Calculated properties

crystal	space group	system	method	N(EF) [states/eV per atom]
calcium hafnium silicide CaHfSi2	Amm2	(010) slab, 10.0 Å slab	GGA-PBEsol	0.553
Mg-Pb compound MgPb	R-3m	(11-20) slab, 8.9 Å slab	GGA-PBE	0.545